First-principles data

According to DFT-PBEsol, an Au atom occupying a Ni lattice site (Au_Ni) (site 1 of 2) in Co₇Ni₂Pd (P3m1) (Au doping level: 12.5%) has a DOS within ~0.4 eV of EF of 0.972 states/eV per atom, a degree of spin polarisation around EF of -61.77 %, a net spin magnetic moment per cell of 52.92 Bohr magnetons and a largest on-site spin moment of 1.778 Bohr magnetons. According to DFT-PBEsol, La₂PtSi₂ (C2/m) has a DOS within ~0.4 eV of EF of 0.636 states/eV per atom. At the DFT-r2SCAN level, a Ta atom occupying a Hf lattice site (Ta_Hf) in AsHfPZr (P3̄m1) (substitution level 1/8) shows a DOS within ~0.4 eV of EF of 0.267 states/eV per atom. According to DFT-r2SCAN, neutral antisite Ta on the Ge sublattice (Ta_Ge) (site 1 of 2) in Ge₂Si₂TaTi₃ (Pmm2) (32 atoms per supercell) has a DOS within ~0.4 eV of EF of 0.595 states/eV per atom.